- CaY2Pd [P4/mmm, #123]: MACE-MPA-0 (machine-learned potential) formation energy -0.4 eV/atom
- TiTaC2 [P4/mmm, #123], V_C^{0} center (next to 2 Ta and 4 Ti), 32-atom cell, chemical potentials of the pure elements: GGA-PBEsol formation energy 0.7 eV
- Ti2In2N [R-3m, #166], (10-11) face, slab thickness = 5.4 Å: r2SCAN+rVV10 (remark: doubtful: it includes the strain energy of another functional's geometry) surface energy 1.9 J/m2
- Cs4ZnAs2 [R-3m], (11-20) surface, 15.4 Å film: r²SCAN electron affinity 1.6 eV
- Zr2PtGe2 [C2/m]: r²SCAN volume 18 Å³/atom
- Sb4Te3 [R-3m, #166], Se_Te center (3-fold site), x_Se = 8.33%: HSE (remark: doubtful: the k-points may have missed a band edge, or a crossing of bands) calculated gap between filled and empty levels 0.050 eV
- γ-tellurium dioxide, (100) face, slab thickness = 4.3 Å: HSE surface energy 0.1 J/m2
- rock-salt strontium oxide, Lu_Sr center, substitution level 1/16: GGA-PBEsol (remark: doubtful: the moment doesn't fit the electron count, so bands are partly filled on this k-mesh) net spin moment of the cell 0.777 μB, largest spin moment on one atom 0.028 μB
- BaNiSn [P213, #198]: GGA-PBEsol bulk modulus 52 GPa
- monoclinic CaGe2O5, vanadium-for-calcium substitution, substitution level 1/4: LC-ωPBE calculated gap between filled and empty levels 7.770 eV, net spin moment of the cell 3 μB, largest spin moment on one atom 2.403 μB
- Sc3GaO [Pm-3m, #221], F_O center, substitution level 1/7: HSE density of states within about 0.4 eV of the Fermi level 0.586 states/eV per atom
- ordered TiPdNiIn0.5Al0.5 [P-4m2, #115]: SG4 density of states within about 0.4 eV of the Fermi level 0.779 states/eV per atom
- strontium orthostannate [Cmce, #64], (110) face, slab thickness = 10.4 Å: GGA-PBEsol ionization energy 5.1 eV
- Ni3Cu3Sn2 [Pmmm, #47], Sn_Ni^{0} center (next to 4 Cu, 4 Ni and 4 Sn), 32-atom cell, chemical potentials of the pure elements: GGA-PBEsol formation energy 1.4 eV
- Pd4Au [Immm, #71]: optPBE-vdW density of states within about 0.2 eV of the Fermi level 1.831 states/eV per atom
- La2Pd6B [R-3m, #166]: HSE calculated band gap 0.0 eV
- La4Y2Sn3N2 [Imm2, #44]: GGA-PBEsol volume 27 Å³/atom
- CsBe2I5 [C2, #5]: TM calculated widest gap near the Fermi level 4.190 eV, calculated gap between filled and empty levels 4.190 eV
- Sc8RuCu2 [C2/m, #12], (110) face, slab thickness = 13.4 Å: HSE density of states within about 0.2 eV of the Fermi level 0.573 states/eV per atom
- NiTe [R3m], S substituting for Te, 1 in 15: mBEEF density of states within about 0.4 eV of the Fermi level 0.523 states/eV per atom
- Mg5Au6Ga [C2/m, #12], Mg_Au^{0} center (next to 6 Au, 1 Ga and 7 Mg), simulation box of 24 atoms: mBEEF (remark: doubtful) density of states within about 0.4 eV of the Fermi level 0.308 states/eV per atom
- ilmenite-type lithium niobate [R-3, #148], Re_Nb center, substitution level 1/8: r2SCAN+rVV10 (remark: doubtful: the run may have ended in a false, metastable or unconverged electronic or spin state) substitution energy 5.5 eV
- In2SeS [Pmn21], (100) surface, 10.1 Å film: mBEEF (remark: doubtful: it includes the strain energy of another functional's geometry) surface energy 0.5 J/m2
- La2Ni3MnGe4 [P-4m2, #115], As_Ge center (site 1 of 3), substitution level 1/16: GGA-PBEsol density of states within about 0.4 eV of the Fermi level 0.618 states/eV per atom, spin polarisation near the Fermi level 6.11 %, net spin moment of the cell 10.42 μB, largest spin moment on one atom 2.870 μB
- HfTiZrNi4Si4 [Imm2, #44]: r²SCAN formation energy -0.9 eV/atom
- Rb2NaHgF6 [I4/m, #87]: GGA-PBEsol (remark: without LO-TO splitting) highest zone-center phonon frequency 433 cm-1
- MgNi4P2 [R-3m], (11-20) surface, 7.5 Å film: PET-OMat-S (machine-learned potential) surface energy 1.3 J/m2
- ordered Cu2GeSTe0.5Se1.5 [P1, #1]: PET-OMat-S (machine-learned potential) formation energy -0.2 eV/atom
- Sr5N2SeS [Cm, #8]: DFT-LDA (remark: doubtful: it includes the strain energy of another functional's geometry) energy of mixing from Sr5N2S2 and Sr5N2Se2 in the C2/m structure 2.272 meV/atom
- Hf2CoSn [P21/m, #11], (010) face, slab thickness = 3.6 Å: HSEsol+SOC density of states within about 0.2 eV of the Fermi level 0.598 states/eV per atom
- ordered Cs0.4Li0.6I [C2/m, #12], Te_I center (3-fold site), x_Te = 10%: HSE lattice constant a 16.81 Å, lattice constant b 4.894 Å, lattice constant c 10.77 Å, mean distance from the doped site to its 3 nearest neighbours 2.873 Å, change in volume per atom 1.849 %
- KSrRhH6 [F-43m, #216], Pt_Rh center, substitution level 1/8: WC (remark: doubtful: the moment doesn't fit the electron count, so bands are partly filled on this k-mesh) calculated widest gap near the Fermi level 2.684 eV, calculated gap between filled and empty levels 0.000 eV